Sr2MgReO6 [I4/m], (001) surface, ending in half a plane of Sr2O2 over MgReO4; DFT (r2SCAN); surface energy 1.42 J m-2
calcium palladium oxide Ca2PdO4 [Pbam, orthorhombic], lithium-on-calcium substitution; r²SCAN with HSE06 band edges (remark: further charges may be stable); acceptor ionization energy (0/-) 0.47 eV; (0/-) thermodynamic transition level below the conduction band edge 1.97 eV
ordered Hg0.25Cd0.75Te [P-43m, cubic], cadmium on the mercury site, in the growth environment that most promotes this defect; r²SCAN+rVV10 with HSE06 band edges; formation energy with the Fermi level at midgap -0.01 eV
3C-SiC [F-43m], P on Si's site; r²SCAN with HSE06 band edges (remark: further charges may be stable); donor ionization energy (+/0) 0.04 eV [experiment: SiC (4H, P63mc): defect level below the conduction band = 120 meV (for P, donor, cubic site)]
Co-Ga compound Co2Ga3 [P-3m1, trigonal], (10-10) slab, half a layer of Ga termination above CoGa; DFT (r2SCAN); direction-averaged surface stress (tensile positive) 0.8 N/m
titanium tin oxide TiSnO4 [Cm, monoclinic], (0 1 0) slab, O termination above TiSnO2; DFT (r2SCAN); surface energy 1.04 J m-2
SrO2 [I4/mmm], (105) surface, ending in half a plane of SrO2 over SrO2, from the bulk band edges; DFT (r2SCAN); E_vac − E_VBM 4.27 eV
zinc telluride ZnTe [F-43m, cubic], complex formed by a chlorine-on-tellurium substitution and an aluminum-on-zinc substitution; hybrid DFT (HSE06) (remark: Al_Zn–Cl_Te(-2) can rearrange into a lower defect; the host may rearrange around Al_Zn–Cl_Te(-2); Al_Zn–Cl_Te can rearrange into a lower defect); metastable (-/2-) thermodynamic transition level above the valence band edge 1.87 eV; metastable (-/2-) thermodynamic transition level below the conduction band edge 0.36 eV